Simulation summary

Calculations on Rb4GaVF12 in P-3m1 (-3% uniaxial strain along [0001]) with DFT-PBEsol (remark: doubtful) yield a hole conductivity effective mass (directional harmonic mean) of 6.666 m₀.
Calculations on CoNi2Sn6 in I4/mmm, tetragonal with PET-OMat-S (machine-learned potential) yield an enthalpy of formation of -0.14 eV atom⁻¹.
With rev-vdW-DF2, we obtain for SnMoSe4 in P-6m2, hexagonal a calculated density of 6.406 g cm⁻³, an average nearest-neighbor distance of 2.658 angstrom, a lattice parameter a of 3.528 angstrom, a c-axis length of 12.76 angstrom and a Se-site bond length averaged over the 3 nearest neighbours of 2.658 angstrom.
Calculations on CoNiGeSi in Pmm2, orthorhombic (-2% biaxial strain in the (100) plane) with DFT-r2SCAN (remark: doubtful: the average over energy may be far from the value at the Fermi level itself, and can even change the other way) yield an electronic density of states near the Fermi level (within about 0.2 eV) of 0.534 states/eV per atom.
Calculations on HfSiGe2 in P-4m2, tetragonal with DFT (LDA) (remark: doubtful: it includes the strain energy of another functional's geometry) yield an enthalpy of formation of 0.41 eV atom⁻¹.
Calculations on WMoSe4 in P-6m2, hexagonal (+1.5% biaxial strain in the (0001) plane) with PBE+D3(BJ) yield a (0001) out-of-plane strain of -0.580 %.
With DFT-PBEsol, we obtain for Ni3O4 in Fd-3m, cubic (+3% biaxial strain in the (001) plane) a theoretical band-gap energy of 0.00 eV.
Calculations on PbLaScO4 in I4mm, tetragonal (+1.5% uniaxial strain along [001]) with DFT-PBEsol yield a mean atomic volume of 14.6 Å³ per atom.
Calculations on Y4AgHg2In in R-3m (+2.25% shear strain between [0001] and [11-20]) with optB88-vdW yield an electronic density of states near the Fermi level (within about 0.2 eV) of 1.074 states/eV per atom.
Calculations on CuZn2ScSe4 in I-42m, tetragonal (-1% biaxial strain in the (001) plane) with optB86b-vdW yield a mean atomic volume of 23.5 Å³ per atom.
With DFT-PBEsol, we obtain for ZrTi3Re8 in P3m1, trigonal an electronic density of states near the Fermi level (within about 0.4 eV) of 1.062 states/eV per atom.
With DFT-r2SCAN, we obtain for Ni6AlSn2 in P-62m a N(EF) of 0.581 states/eV per atom.